Task: estimate the r²SCAN+rVV10 result for KTlGa2Te3 (C2/m).
Answer: volume 34 Å3/atom

Task: estimate the r²SCAN+rVV10 result for Mg2As2Te2Se3 (P-3m1).
Answer: D_calc 5.28 g/cc, E_hull (compound itself excluded from the hull) 28 meV/atom and atomization energy per atom 3.19 eV per atom

Q: What does HSE06 give for Ge2TeO6 (P-31m)?
A: The computed E_gap is 3.0 eV.

Task: estimate the r²SCAN+rVV10 result for Pt2ThSe4 (Cmmm).
Answer: computed E_gap 0.0 eV